Simulation summary

With binary-encounter-Bethe (BEB) theory on Hartree-Fock orbitals with an ωB97M-V threshold, we obtain for gaseous TaCl3Br2 (name: dibromotrichlorotantalum) (remark: not checked against measurements; Hartree-Fock's electronic state may differ from DFT's) an electron-impact ionization rate coefficient (Maxwellian electrons, kT = 2 eV) of 3.1e-16 m³/s, an electron-impact ionization rate coefficient (Maxwellian electrons, kT = 3 eV) of 3.2e-15 m³/s, an electron-impact ionization rate coefficient (Maxwellian electrons, kT = 5 eV) of 2.4e-14 m³/s and an electron-impact ionization rate coefficient (Maxwellian electrons, kT = 10 eV) of 1.4e-13 m³/s.
With binary-encounter-Bethe (BEB) theory on Hartree-Fock orbitals with an ωB97M-V threshold, we obtain for gaseous SiPh(OMe)2 (name: dimethoxo(phenyl)silicon) (remark: not checked against measurements) an electron-impact ionization rate coefficient (Maxwellian electrons, kT = 2 eV) of 9.4e-16 m³/s, an electron-impact ionization rate coefficient (Maxwellian electrons, kT = 3 eV) of 5.7e-15 m³/s, an electron-impact ionization rate coefficient (Maxwellian electrons, kT = 5 eV) of 3.2e-14 m³/s and an electron-impact ionization rate coefficient (Maxwellian electrons, kT = 10 eV) of 1.6e-13 m³/s.
Calculations on gaseous Ni(PF3)4 (name: tetrakis(trifluorophosphine)nickel) with binary-encounter-Bethe (BEB) theory on Hartree-Fock orbitals with an ωB97M-V threshold (remark: not checked against measurements; its ionization threshold is unsure; Hartree-Fock's electronic state may differ from DFT's) yield an electron-impact ionization rate coefficient (Maxwellian electrons, kT = 2 eV) of 2.2e-16 m³/s, an electron-impact ionization rate coefficient (Maxwellian electrons, kT = 3 eV) of 1.6e-15 m³/s, an electron-impact ionization rate coefficient (Maxwellian electrons, kT = 5 eV) of 1.2e-14 m³/s and an electron-impact ionization rate coefficient (Maxwellian electrons, kT = 10 eV) of 8.5e-14 m³/s.
With binary-encounter-Bethe (BEB) theory on Hartree-Fock orbitals with an ωB97M-V threshold, we obtain for gaseous VO (name: vanadium monoxide) (remark: not checked against measurements; Hartree-Fock's electronic state may differ from DFT's) an electron-impact ionization rate coefficient (Maxwellian electrons, kT = 2 eV) of 6.4e-16 m³/s, an electron-impact ionization rate coefficient (Maxwellian electrons, kT = 3 eV) of 3e-15 m³/s, an electron-impact ionization rate coefficient (Maxwellian electrons, kT = 5 eV) of 1.3e-14 m³/s and an electron-impact ionization rate coefficient (Maxwellian electrons, kT = 10 eV) of 4.8e-14 m³/s.
With binary-encounter-Bethe (BEB) theory on Hartree-Fock orbitals with an ωB97M-V threshold, we obtain for gaseous GeF(NH2) (name: amidofluorogermanium) (remark: not checked against measurements) an electron-impact ionization rate coefficient (Maxwellian electrons, kT = 2 eV) of 1.5e-16 m³/s, an electron-impact ionization rate coefficient (Maxwellian electrons, kT = 3 eV) of 1.2e-15 m³/s, an electron-impact ionization rate coefficient (Maxwellian electrons, kT = 5 eV) of 8e-15 m³/s and an electron-impact ionization rate coefficient (Maxwellian electrons, kT = 10 eV) of 4.2e-14 m³/s.
With binary-encounter-Bethe (BEB) theory on Hartree-Fock orbitals with an ωB97M-V threshold, we obtain for gaseous Mg(allyl)2 (name: bis(allyl)magnesium) (remark: not checked against measurements) an electron-impact ionization rate coefficient (Maxwellian electrons, kT = 2 eV) of 1.3e-15 m³/s, an electron-impact ionization rate coefficient (Maxwellian electrons, kT = 3 eV) of 7e-15 m³/s, an electron-impact ionization rate coefficient (Maxwellian electrons, kT = 5 eV) of 3.3e-14 m³/s and an electron-impact ionization rate coefficient (Maxwellian electrons, kT = 10 eV) of 1.4e-13 m³/s.
With binary-encounter-Bethe (BEB) theory on Hartree-Fock orbitals with an ωB97M-V threshold, we obtain for gaseous SF5 (name: sulfur pentafluoride) (remark: not checked against measurements) an electron-impact ionization rate coefficient (Maxwellian electrons, kT = 2 eV) of 1.6e-17 m³/s, an electron-impact ionization rate coefficient (Maxwellian electrons, kT = 3 eV) of 2e-16 m³/s, an electron-impact ionization rate coefficient (Maxwellian electrons, kT = 5 eV) of 2.3e-15 m³/s and an electron-impact ionization rate coefficient (Maxwellian electrons, kT = 10 eV) of 2.2e-14 m³/s.
Calculations on gaseous As(tBu)Cl2 (name: (tert-butyl)dichloroarsine) with binary-encounter-Bethe (BEB) theory on Hartree-Fock orbitals with an ωB97M-V threshold (remark: not checked against measurements) yield an electron-impact ionization rate coefficient (Maxwellian electrons, kT = 2 eV) of 3.9e-16 m³/s, an electron-impact ionization rate coefficient (Maxwellian electrons, kT = 3 eV) of 3.4e-15 m³/s, an electron-impact ionization rate coefficient (Maxwellian electrons, kT = 5 eV) of 2.4e-14 m³/s and an electron-impact ionization rate coefficient (Maxwellian electrons, kT = 10 eV) of 1.3e-13 m³/s.